Computed values

Formula & Space group & Case & Functional & Remark & Result \\
\hline
double perovskite NbTmBa$_{2}$O$_{6}$ & - & $\mathrm{W_{Nb}}$ & r2SCAN with HSE06 band edges & further charges may be stable & zero-phonon line energy E$_{ZPL}$ for capture of a hole by the defect with charge 0 3.57 eV; reorganization energy for hole capture by the q = 0 defect 0.90 eV; average phonon energy ⟨ħω⟩ for hole trapping at a defect of charge 0 83 meV; lower bound on the Huang–Rhys factor S for hole capture in charge state 0 10.8; classical barrier height E$_{b}$ for nonradiative h⁺ capture at q = 0 1.98 eV; emission peak energy for radiative hole capture in charge state 0 2.67 eV \\
diamond cubic Si & Fd-3m & interstitial W & DD-RSH-CAM & - & zero-phonon line for electron capture in charge state +1 0.69 eV; d$_{FC}$ (electron capture, initial charge state +1) 0.10 eV; vertical emission energy for radiative electron capture by the +1 state 0.59 eV; emission bandwidth at 300 K for electron capture by a center of charge +1 0.18 eV \\
LaVO4 & P21/c & V on La's site & r2SCAN with HSE06 band edges & - & zero-phonon line energy E$_{ZPL}$ for capture of a hole by the defect with charge 0 2.59 eV; reorganization energy for hole capture by the q = 0 defect 1.05 eV; average phonon energy ⟨ħω⟩ for hole trapping at a defect of charge 0 68 meV; lower bound on the Huang–Rhys factor S for hole capture in charge state 0 15.5; classical barrier height E$_{b}$ for nonradiative h⁺ capture at q = 0 0.56 eV; emission peak energy for radiative hole capture in charge state 0 1.54 eV \\
tetragonal ordered Ge$_{0.25}$Si$_{0.75}$ & #115 & $\mathrm{V_{Ge}}$ & HSE06 & - & zero-phonon line energy E$_{ZPL}$ for capture of a hole by the defect with charge -1 0.71 eV; reorganization energy for hole capture by the q = -1 defect 0.20 eV; average phonon energy ⟨ħω⟩ for hole trapping at a defect of charge -1 24 meV; emission peak energy for radiative hole capture in charge state -1 0.51 eV; emission FWHM at 300 K for hole capture in charge state -1 0.25 eV \\
YAG (YAG) & - & $\mathrm{Fe_{Y}}$ & r2SCAN with HSE06 band edges & - & zero-phonon line energy E$_{ZPL}$ for capture of a hole by the defect with charge -1 3.54 eV; reorganization energy for hole capture by the q = -1 defect 0.94 eV; average phonon energy ⟨ħω⟩ for hole trapping at a defect of charge -1 64 meV; lower bound on the Huang–Rhys factor S for hole capture in charge state -1 14.7; classical barrier height E$_{b}$ for nonradiative h⁺ capture at q = -1 1.80 eV; emission peak energy for radiative hole capture in charge state -1 2.60 eV \\
zinc-blende InP & F-43m & interstitial Al & HSE06 & - & zero-phonon line energy E$_{ZPL}$ for capture of a hole by the defect with charge +2 0.74 eV; reorganization energy for hole capture by the q = +2 defect 0.17 eV; average phonon energy ⟨ħω⟩ for hole trapping at a defect of charge +2 27 meV; emission peak energy for radiative hole capture in charge state +2 0.57 eV; emission FWHM at 300 K for hole capture in charge state +2 0.23 eV \\
TiSn2O4 & P42/mbc & Nb on Ti's site & r2SCAN with HSE06 band edges & - & zero-phonon line energy E$_{ZPL}$ for capture of a hole by the defect with charge 0 1.50 eV; classical barrier height E$_{b}$ for nonradiative h⁺ capture at q = 0 0.19 eV; emission peak energy for radiative hole capture in charge state 0 0.75 eV \\
cubic SrBa$_{2}$SeO$_{6}$ & #225 & $\mathrm{Sr_{i}}$ & r2SCAN with HSE06 band edges & further charges may be stable & zero-phonon line for electron capture in charge state +1 2.36 eV \\